Computed values

compound & symmetry & functional & result \\
\hline
Al$_5$Ag$_4$Ba$_2$Li & Amm2 & r²SCAN & bulk resistivity times mean free path along the axis where the product is largest 30.3 ×10⁻¹⁶ Ω m² \\
Sc(ClO4)2(OH)·H2O & P21/c & r2SCAN+rVV10 & mean atoms-in-molecules (AIM) charge on Sc 2.20 e; mean atoms-in-molecules (AIM) charge on H 0.66 e; mean atoms-in-molecules (AIM) charge on Cl 3.39 e; mean atoms-in-molecules (AIM) charge on O -1.10 e \\
FeBi$_2$CaO$_6$ & R3 & r2SCAN+U & NN Fe–O separation 1.99 angstrom; NN Bi–O separation 2.27 angstrom; NN Ca–O separation 2.27 angstrom \\
PaNI & R-3m & r2SCAN+rVV10 & 5p orbital population per I atom (occupied states) 5.1; normalized first moment of the occupied I 5p projected density of states about the VBM -3.55 eV \\
Al$_2$Rh$_3$Mg & P-3m1 & r²SCAN & shear modulus 109 GPa; Young modulus 273 GPa; Poisson ratio (ν) 0.25; density ρ 7.89 g/cm3; bulk modulus B 185 GPa; universal anisotropic index 0.00 \\
Ga$_3$AgCa & Cmcm & r²SCAN & spectral reflectance R(λ) at 450 nm 54 %; spectral reflectance R(λ) at 550 nm 59 %; spectral reflectance R(λ) at 633 nm 57 %; spectral reflectance R(λ) at 650 nm 57 % \\
GaPtRhTi & I-4m2 & r²SCAN & titanium electric field gradient (V$_{zz}$) -1.14 ×10²¹ V/m²; Ti quadrupolar asymmetry parameter η$_Q$ 0.00; absolute value of eQV_zz/h at the titanium nucleus 6.80 MHz; highest ν$_{NQR}$(Ti) 1.46 MHz; rhodium electric field gradient (V$_{zz}$) -2.50 ×10²¹ V/m²; Rh quadrupolar asymmetry parameter η$_Q$ 0.00 \\
AlGaAg$_6$Sr$_2$ & C2/m & r²SCAN & Sr-4d N(E$_F$) per eV per Sr atom 0.40; Ag-4d N(E$_F$) per eV per Ag atom 0.039; Ga-4s N(E$_F$) per eV per Ga atom 0.038; Ga-4p N(E$_F$) per eV per Ga atom 0.58; Al-3p N(E$_F$) per eV per Al atom 0.59 \\
Bi$_{12}$O$_{20}$As & I23 & r²SCAN & 6s orbital population per Bi atom (occupied states) 1.7; DOS-weighted average of E − E$_F$ over occupied Bi 6s states -11.25 eV; 6p orbital population per Bi atom (occupied states) 1.4; DOS-weighted average of E − E$_F$ over occupied Bi 6p states -6.26 eV; 4s orbital population per As atom (occupied states) 0.5; DOS-weighted average of E − E$_F$ over occupied As 4s states -11.43 eV \\
V6WMo3 & P21/m & r²SCAN & μ_W -0.04 Bohr magnetons \\
Sr2Au3Zn6 & P-62m & r²SCAN & unscreened free-carrier plasma energy ħω_p 4.83 eV; minimum unscreened ħω_p over polarizations 4.40 eV; position of the lowest plasmon resonance 8.95 eV; −ε′/ε″ (633 nm) 1.0; solar-weighted absorptance of an optically thick sample 25 %; luminous transmittance of a 10 nm thick film 28 % \\
Zr6ZnGa & P4/mmm & r²SCAN & bulk resistivity times mean free path along the axis where the product is largest 12.9 ×10⁻¹⁶ Ω m² \\